DFT results

Within HSE12s, the CMo₂Pt (10-10) surface (P-3m1) (10.0-Å-thick slab) is found to have a theoretical bandgap energy of 0.00 eV.
Within PBEsol, LaO₆ScTi₂ (R3) is found to have a theoretical bandgap energy of 0.00 eV.
Within HSE06, AsBa₂Bi₅ (Cm) is found to have a theoretical bandgap energy of 0.00 eV.
Within HSE06, Nb₂TaW₃ (P4/mmm) is found to have a theoretical bandgap energy of 0.00 eV.
Within HISS, the Pt₂Rh (001) surface (I4₁/amd) (5.8-Å-thick slab) is found to have a theoretical bandgap energy of 0.00 eV.
Nb₂RuSi₂ (P4/mbm) was studied in mBEEF, where its theoretical bandgap energy equals 0.00 eV.
NbO₁₀Ta₂V (P-4m2) was studied in PBEsol, where its theoretical bandgap energy equals 2.06 eV.
Within PBEsol, Ba3Mg3Cu2Au (P-6) is found to have a theoretical bandgap energy of 0.00 eV.
AlCoHf (P-62m) was studied in HSE06, where its theoretical bandgap energy equals 0.00 eV.
Within HSE06, B20 CoSi is found to have a theoretical bandgap energy of 0.00 eV.
the Al₂Cu (010) surface (P2₁/m) (7.0-Å-thick slab) was studied in r²SCAN, where its theoretical bandgap energy equals 0.00 eV. Measurements on bulk Al2Cu (Al2Cu type, I4/mcm) find a band gap of 0 eV (a metal, no gap).
Within r²SCAN+rVV10, InGaAl2P2Sb2 (Cm) is found to have a theoretical bandgap energy of 0.33 eV.
the C₃Hf₄ (11-20) surface (R-3m) (4.9-Å-thick slab) was studied in HSE06, where its theoretical bandgap energy equals 0.00 eV.
the CuHfZn (10-10) surface (P-62m) (5.8-Å-thick slab) was studied in HSE12, where its theoretical bandgap energy equals 0.00 eV.
Within r²SCAN, the MoNb₁₀ (001) surface (C2/m) (18.5-Å-thick slab) is found to have a theoretical bandgap energy of 0.00 eV.
Cd2Ta2O7 (C2/m) was studied in PBEsol, where its theoretical bandgap energy equals 3.12 eV. In experiments on Cd2Ta2O7 (Fd-3m), the band gap is 3.35 eV.